1. Pt8Cu in I4/mmm: MACE-MPA-0 (machine-learned potential) bulk elastic modulus 242 GPa
2. ZrGaAl2 in P4/mmm: HSEsol+SOC bulk elastic modulus 112 GPa